Computed values

Crystal & Space group & Method & Remark & Volume [Å³ per atom] \\
\hline
Ca2AuO2Br & R-3m & r²SCAN+D4 & - & 20 \\
MgGa2SnAs4 & I-42m & GGA-PBEsol & - & 25 \\
YAgSTe & C2/m & r²SCAN & - & 26 \\
Co2NiCu & P3m1 & r²SCAN & - & 11 \\
ordered VSe0.5S0.5 & Pmc21 & GGA-PBEsol & - & 14 \\
YScCSe & R3m & HSE & - & 18 \\
KGeF2I & P21/m & SevenNet-0+D3(BJ) (machine-learned potential) & doubtful: it relaxed to a cell whose proportions differ from the given one's by over 8% & 26 \\
Pd6ZnSi & I4/mmm & r²SCAN & - & 14 \\
Pt3NiAl5 & P3m1 & r²SCAN & - & 17 \\
CuGaAl & P4/nmm & r²SCAN+D3(BJ) & - & 15 \\
Ti3VC2N2 & Cm & r²SCAN & - & 10 \\
Mg4Pt2PdZn & C2/m & PET-MAD-S 1.6 (machine-learned potential) & - & 16 \\